Simulation summary

Calculations on Ta5Nb in P2/m with DFT-PBEsol (remark: without LO-TO splitting) yield a top optical phonon of 175 cm-1. Calculations on Tl3ClBr2 in P-6m2 (under -2.4% of biaxial strain in the (0001) plane (on the ordered crystal's own axes)) with B3LYP yield a calculated widest gap near the Fermi level of 3.339 eV and a calculated gap between filled and empty levels of 3.339 eV.